Calculations on a single Cu adatom on one layer of pseudomorphic Nb on Ta(110) with PBEsol (remark: the same calculation in r2SCAN+rVV10 missed its lab check on metal adatoms; the added element's arrangement is assumed) yield an adatom adsorption energy E_ads (gas-phase atom as zero, negative if bound) of -3.690 eV.